low-density amorphous structure of InGaZnO$_{4}$ at 5.53 grams per cubic centimetre, Ga atom (bonded to 4 O; 3.50 Å from the defect) at interstitial H (charge -1; as a hydroxyl; nearest metals Ga at 2.4 Å, Zn at 2.5 Å, Zn at 2.5 Å, Zn at 2.9 Å and Ga at 3.1 Å)
functional: HSE06 on r²SCAN geometries
remark: such values missed their lab check; a learned potential made the glass; it may ionize in a larger cell; metals trap two of the electrons, and in HSE06 such forms are almost never as stable as charge +1; includes a lasting rearrangement of the glass
C_Q (e²qQ/h) of ⁷¹Ga: 16.5 MHz

amorphous In-Ga-Zn oxide (In:Ga:Zn = 2:2:1), Ga atom (bonded to 4 O; 2.32 Å from the defect) at interstitial H (charge +1; as a hydroxyl; nearest metals Ga at 2.3 Å, Ga at 2.5 Å, Ga at 2.6 Å, In at 2.7 Å and In at 3.5 Å)
functional: LAK on r²SCAN geometries
remark: such values missed their lab check; a learned potential made the glass; includes a lasting rearrangement of the glass
C_Q (e²qQ/h) of ⁷¹Ga: 14.4 MHz

amorphous ternary oxide containing gallium and zinc in a mole ratio of 5 to 1, Ga atom (bonded to 4 O; to 5 O without the defect; 3.09 Å from the defect) at interstitial H (charge -1; as a hydroxyl; nearest metals Ga at 2.6 Å, Zn at 2.7 Å, Ga at 3.1 Å, Ga at 3.2 Å and Ga at 3.3 Å)
functional: HSE06 on r²SCAN geometries
remark: such values missed their lab check; a learned potential made the glass; metals trap two of the electrons, and in HSE06 such forms are almost never as stable as charge +1; includes a lasting rearrangement of the glass
C_Q (e²qQ/h) of ⁷¹Ga: 19.2 MHz

amorphous mixed oxide of indium, gallium and zinc in the atomic proportions 1:3:2, Ga atom (bonded to 4 O; 1.90 Å from the defect) at an O vacancy (charge +2; the missing O was bonded to 3 Ga; nearest metals Ga at 1.7 Å, Ga at 1.9 Å, Zn at 3.1 Å, Zn at 3.3 Å and Ga at 3.4 Å)
functional: r²SCAN
remark: such values missed their lab check; a learned potential made the glass; includes a lasting rearrangement of the glass
C_Q (e²qQ/h) of ⁷¹Ga: 15.8 MHz
quadrupolar asymmetry parameter η$_{Q}$: 0.22

amorphous In-Ga-Zn oxide (In:Ga:Zn = 5:1:6), Ga atom (bonded to 4 O at 1.85 to 1.89 Å), defect-free, quenched sample 3
functional: r²SCAN with semicore states
remark: such values missed their lab check; a learned potential made the glass
C_Q (e²qQ/h) of ⁷¹Ga: 25.0 MHz

amorphous ternary oxide containing indium and gallium in a mole ratio of 1 to 1, Ga atom (bonded to 4 O; to 5 O without the defect; 3.56 Å from the defect) at interstitial H (charge +1; as a hydroxyl; nearest metals In at 2.7 Å, In at 2.7 Å, In at 2.7 Å, Ga at 3.0 Å and In at 3.3 Å)
functional: r²SCAN
remark: such values missed their lab check; a learned potential made the glass
C_Q (e²qQ/h) of ⁷¹Ga: 15.2 MHz
quadrupolar asymmetry parameter η$_{Q}$: 0.74

amorphous mixed oxide of indium, gallium and zinc in the atomic proportions 1:3:6, Ga atom (bonded to 4 O; 3.57 Å from the defect) at an O vacancy holding one H (charge +1; as H on metal; the missing O was bonded to 1 In, 1 Ga and 2 Zn; nearest metals Ga at 1.9 Å, Zn at 2.0 Å, Zn at 2.4 Å, In at 2.8 Å and Zn at 3.6 Å)
functional: HSE06 on r²SCAN geometries
remark: such values missed their lab check; a learned potential made the glass
C_Q (e²qQ/h) of ⁷¹Ga: 23.8 MHz

amorphous mixed oxide of indium, gallium and zinc in the atomic proportions 3:1:1, Ga atom (bonded to 4 O at 1.81 to 1.87 Å), defect-free, quenched sample 2
functional: r²SCAN
remark: such values missed their lab check; a learned potential made the glass
C_Q (e²qQ/h) of ⁷¹Ga: -20.5 MHz
quadrupolar asymmetry parameter η$_{Q}$: 0.30

amorphous Ga$_{2}$O$_{3}$ (a-Ga$_{2}$O$_{3}$), Ga atom (bonded to 5 O; 2.72 Å from the defect) at interstitial H (charge +1; as a hydroxyl; nearest metals Ga at 2.4 Å, Ga at 2.4 Å, Ga at 2.7 Å, Ga at 2.7 Å and Ga at 2.7 Å)
functional: r²SCAN
remark: such values missed their lab check; a learned potential made the glass
C_Q (e²qQ/h) of ⁷¹Ga: 15.9 MHz
quadrupolar asymmetry parameter η$_{Q}$: 0.87

amorphous In-Ga-Zn oxide (In:Ga:Zn = 2:1:1), Ga atom (bonded to 4 O at 1.79 to 1.88 Å), defect-free, quenched sample 7
functional: HSE06 on r²SCAN geometries
remark: such values missed their lab check; a learned potential made the glass
C_Q (e²qQ/h) of ⁷¹Ga: -13.9 MHz

amorphous ternary oxide containing gallium and zinc in a mole ratio of 2 to 1, Ga atom (bonded to 4 O; 3.07 Å from the defect) at an O vacancy holding two H (charge +2; as one H on metal and a hydroxyl; the missing O was bonded to 3 Ga; nearest metals Ga at 1.6 Å, Ga at 2.0 Å, Ga at 2.7 Å, Ga at 3.4 Å and Ga at 3.4 Å)
functional: LAK on r²SCAN geometries
remark: such values missed their lab check; a learned potential made the glass; includes a lasting rearrangement of the glass
C_Q (e²qQ/h) of ⁷¹Ga: 20.7 MHz

amorphous mixed oxide of indium, gallium and zinc in the atomic proportions 1:2:1, Ga atom (bonded to 5 O; to 4 O without the defect; 2.86 Å from the defect) at an O vacancy (charge 0; the missing O was bonded to 1 In and 2 Ga; nearest metals In at 1.6 Å, Ga at 1.7 Å, Ga at 2.9 Å, In at 3.1 Å and Zn at 3.4 Å)
functional: HSE06 on r²SCAN geometries
remark: such values missed their lab check; a learned potential made the glass; includes a lasting rearrangement of the glass
C_Q (e²qQ/h) of ⁷¹Ga: 22.7 MHz

amorphous In-Ga-Zn oxide (In:Ga:Zn = 2:1:2), Ga atom (bonded to 5 O at 1.86 to 2.09 Å), defect-free, quenched sample 1
functional: r²SCAN with semicore states
remark: such values missed their lab check; a learned potential made the glass
C_Q (e²qQ/h) of ⁷¹Ga: 28.4 MHz

amorphous mixed oxide of indium, gallium and zinc in the atomic proportions 1:1:4, Ga atom (bonded to 5 O; to 4 O without the defect; 4.00 Å from the defect) at an O vacancy (charge +2; the missing O was bonded to 1 In and 3 Zn; nearest metals In at 1.6 Å, Zn at 2.5 Å, Zn at 2.5 Å, Zn at 2.7 Å and Ga at 3.0 Å)
functional: r²SCAN
remark: such values missed their lab check; a learned potential made the glass
C_Q (e²qQ/h) of ⁷¹Ga: 13.5 MHz
quadrupolar asymmetry parameter η$_{Q}$: 0.22

amorphous mixed oxide of indium, gallium and zinc in the atomic proportions 5:1:3, Ga atom (bonded to 5 O at 1.88 to 2.01 Å), defect-free, quenched sample 3
functional: r²SCAN
remark: such values missed their lab check; a learned potential made the glass
C_Q (e²qQ/h) of ⁷¹Ga: -15.4 MHz
quadrupolar asymmetry parameter η$_{Q}$: 0.60

amorphous mixed oxide of indium, gallium and zinc in the atomic proportions 4:1:1, Ga atom (bonded to 4 O; 3.75 Å from the defect) at an O vacancy (charge +2; the missing O was bonded to 4 In; nearest metals In at 2.3 Å, In at 2.3 Å, In at 2.5 Å, In at 2.6 Å and Ga at 3.7 Å)
functional: r²SCAN
remark: such values missed their lab check; a learned potential made the glass
C_Q (e²qQ/h) of ⁷¹Ga: 16.1 MHz
quadrupolar asymmetry parameter η$_{Q}$: 0.24

amorphous In-Ga oxide (In:Ga = 3:1), Ga atom (bonded to 4 O; 3.47 Å from the defect) at interstitial H (charge -1; as a hydroxyl; nearest metals In at 2.6 Å, In at 2.6 Å, In at 2.7 Å, Ga at 2.8 Å and Ga at 2.9 Å)
functional: LAK on r²SCAN geometries
remark: such values missed their lab check; a learned potential made the glass; it may ionize in a larger cell; metals trap two of the electrons, and in HSE06 such forms are almost never as stable as charge +1
C_Q (e²qQ/h) of ⁷¹Ga: 19.8 MHz

amorphous In-Ga-Zn oxide (In:Ga:Zn = 2:3:1), Ga atom (bonded to 5 O at 1.85 to 1.99 Å), defect-free, quenched sample 2
functional: r²SCAN
remark: such values missed their lab check; a learned potential made the glass
C_Q (e²qQ/h) of ⁷¹Ga: -6.7 MHz
quadrupolar asymmetry parameter η$_{Q}$: 0.56

amorphous ternary oxide containing indium and gallium in a mole ratio of 1 to 2, Ga atom (bonded to 4 O; to 5 O without the defect; 2.75 Å from the defect) at interstitial H (charge -1; as H on metal; nearest metals In at 1.9 Å, In at 1.9 Å, Ga at 2.7 Å, Ga at 2.8 Å and Ga at 3.3 Å)
functional: r²SCAN
remark: such values missed their lab check; a learned potential made the glass; usually not the lowest form at this charge
C_Q (e²qQ/h) of ⁷¹Ga: -21.1 MHz
quadrupolar asymmetry parameter η$_{Q}$: 0.21

amorphous mixed oxide of indium, gallium and zinc in the atomic proportions 1:4:1, Ga atom (bonded to 4 O; 2.57 Å from the defect) at interstitial H (charge +1; as a hydroxyl; nearest metals In at 2.4 Å, Ga at 2.5 Å, Ga at 2.6 Å, Ga at 2.8 Å and Ga at 3.0 Å)
functional: LAK on r²SCAN geometries
remark: such values missed their lab check; a learned potential made the glass; the sign means little, as η is near 1
C_Q (e²qQ/h) of ⁷¹Ga: 16.6 MHz